Within r²SCAN+rVV10, a top Ga atom (originally bonded to 3 N and 2 Cl) carrying 2 HCOO (the surface has 2 Cl fewer) on 3/4-ML Cl-covered GaN(0001) (ML = one Cl per top Ga) (periodic surface cell, 1.05 nm² in area) (remark: a state may be metastable; the polar slab has an unscreened field) is found to have an atomic charge of Ga from Bader analysis of 1.83 e, a total Bader charge of the ligands of -1.34 e, a Δz(Ga), outward positive of 2.92 angstrom, a shortest Ga–surface bond length of 2.19 angstrom and a remaining surface coordination of the Ga atom, ligands excluded of 1.
Within r²SCAN+rVV10, the added Ga atom (originally bonded to 6 F) carrying 3 NMe2 (the surface has 3 F fewer) on (01-12) surface of GaF3 with one extra GaF3 unit (periodic surface cell, 2.01 nm² in area) is found to have an atomic charge of Ga from Bader analysis of 1.86 e, a total Bader charge of the ligands of -1.33 e, a Δz(Ga), outward positive of 0.26 angstrom, a shortest Ga–surface bond length of 2.01 angstrom and a remaining surface coordination of the Ga atom, ligands excluded of 2.